{"compound": "VTaO4", "space_group": "#65", "method": "r2SCAN+U", "electrons per atom (filled shells, Ta 5d)": 2.3, "band centre from the valence band top (filled shells, Ta 5d) [eV]": -5.87, "electrons per atom (filled shells, V 3d)": 3.0, "band centre from the valence band top (filled shells, V 3d) [eV]": -2.38, "electrons per atom (filled shells, O 2p)": 4.9, "band centre from the valence band top (filled shells, O 2p) [eV]": -4.47}
{"compound": "Al2Cs3H9", "space_group": "#194", "method": "DFT (r2SCAN)", "electrons per atom (filled shells, Cs 5p)": 6.0, "band centre from the valence band top (filled shells, Cs 5p) [eV]": -7.60, "electrons per atom (filled shells, Al 3p)": 2.0, "band centre from the valence band top (filled shells, Al 3p) [eV]": -2.62, "electrons per atom (filled shells, H 1s)": 1.3, "band centre from the valence band top (filled shells, H 1s) [eV]": -1.73}
{"compound": "C16H12Cl4N2", "space_group": "#14", "method": "r2SCAN+rVV10", "electrons per atom (filled shells, C 2p)": 2.7, "band centre from the valence band top (filled shells, C 2p) [eV]": -5.27, "electrons per atom (filled shells, H 1s)": 0.7, "band centre from the valence band top (filled shells, H 1s) [eV]": -5.72, "electrons per atom (filled shells, N 2p)": 3.4, "band centre from the valence band top (filled shells, N 2p) [eV]": -3.78}
{"compound": "Nb4BBi2", "space_group": "#87", "method": "DFT (r2SCAN)", "electrons per atom (filled shells, Nb 4d)": 4.3, "band centre from the Fermi level (filled shells, Nb 4d) [eV]": -2.52, "electrons per atom (filled shells, B 2p)": 2.4, "band centre from the Fermi level (filled shells, B 2p) [eV]": -3.78, "electrons per atom (filled shells, Bi 6s)": 1.6, "band centre from the Fermi level (filled shells, Bi 6s) [eV]": -11.60}